Simulation summary

gaseous PH3, name: phosphine by G0W0@ωB97X-D3(BJ)//ωB97X-D3(BJ) (remark: not checked against measurements) → binding energy of occupied level 3 (counted from the highest, with levels of like energy grouped) 21.0 eV
gaseous GeS, name: germanium monosulfide by G0W0@ωB97X-D3(BJ)//ωB97X-D3(BJ) (remark: not checked against measurements) → binding energy of occupied level 3 (counted from the highest, with levels of like energy grouped) 21.6 eV